## tin sulfide Sn3S4 in C2/m, #12, cobalt interstitial (Co_{i})
the study of a defect (r2SCAN+rVV10, against HSE06's band edges) results
interstitial E_f at E_F = E_g/2 (elemental chemical potential): -0.28 eV